At the optB88-vdW level, a Mg5In4Al(110) slab (P4/mmm) (t_film = 8.9 Å) shows a calculated electronic band gap of 0.00 eV. At the DFT-HSE06 level, a Tl2RuCl2Br4(110) slab (C2/m) (t_film = 5.7 Å) shows a calculated electronic band gap of 1.36 eV.